Calculations on sulvanite-type Cu3VSe4 with perturbation theory (r2SCAN) yield an electronic contribution to the dielectric constant as entered in AMSET of 7.7.
Calculations on GaPN2 (No. 7) (temperature: 300, bands: hse06, carriers: holes, doping: 19) with perturbation theory (r2SCAN) yield an electronic contribution to the dielectric constant as entered in AMSET of 5.3.
Calculations on inverse perovskite Sr3SbN (temperature: 300, bands: hse06, carriers: holes, doping: 19) with perturbation theory (r2SCAN) yield an electronic contribution to the dielectric constant as entered in AMSET of 8.2.
Calculations on SrZn4O5 (No. 38) (temperature: 300, carriers: electrons, doping: 19) with r2SCAN meta-GGA yield an electronic contribution to the dielectric constant as entered in AMSET of 4.1, a static dielectric constant εs (AMSET input) of 10.2, an effective energy of the polar optical phonons of 61 meV and a longitudinal elastic modulus (AMSET input) of 182 GPa.
With r2SCAN meta-GGA, we obtain for AuCl (No. 141) an electronic contribution to the dielectric constant as entered in AMSET of 5.0, a deformation potential Ξ of the conduction band of 2.4 eV, a peak n-type ZT at 300 K with an assumed lattice thermal conductivity of 0.22, an AMSET electron mobility along the second-best axis at 300 K of 545 cm2/V·s, a relative contribution of polar optical phonons to electron scattering in the pure crystal at 300 K of 92 % and an n-type electrical conductivity from AMSET at a carrier density of 10¹⁹ cm⁻³ and T = 300 K of 365 S/cm.
With r2SCAN meta-GGA, we obtain for CsRbSn2O3 (No. 166) (temperature: 300, carriers: holes, doping: 19) an electronic contribution to the dielectric constant as entered in AMSET of 4.3, a static dielectric constant εs (AMSET input) of 9.1, an effective energy of the polar optical phonons of 28 meV and a longitudinal elastic modulus (AMSET input) of 54 GPa.
Calculations on SnSe2 (R-3m) (temperature: 300, bands: hse06, carriers: electrons, doping: 19) with perturbation theory (r2SCAN) yield an electronic contribution to the dielectric constant as entered in AMSET of 8.2.
Calculations on pre-perovskite PbTiO3 (I4/m) (temperature: 300, bands: hse06, carriers: holes, doping: 19) with perturbation theory (r2SCAN) yield an electronic contribution to the dielectric constant as entered in AMSET of 5.4.
Calculations on α-TeO2 (temperature: 300, bands: hse06, carriers: holes, doping: 19) with perturbation theory (r2SCAN) yield an electronic contribution to the dielectric constant as entered in AMSET of 5.0.
With r2SCAN meta-GGA, we obtain for Cu2IBr (No. 115) (temperature: 300, carriers: holes, doping: 19) an electronic contribution to the dielectric constant as entered in AMSET of 5.4, a static dielectric constant εs (AMSET input) of 7.3, an effective energy of the polar optical phonons of 18 meV and a longitudinal elastic modulus (AMSET input) of 64 GPa.
Calculations on YHI2 (P63/mmc) with r2SCAN meta-GGA yield an electronic contribution to the dielectric constant as entered in AMSET of 5.0, a hole deformation potential Ξh of 1.6 eV and a relative contribution of polar optical phonons to hole scattering in the pure crystal at 300 K of 93 %.
With perturbation theory (r2SCAN), we obtain for Li2CoRhS4 (No. 10) (temperature: 300, bands: hse06, carriers: holes, doping: 19) an electronic contribution to the dielectric constant as entered in AMSET of 11.7.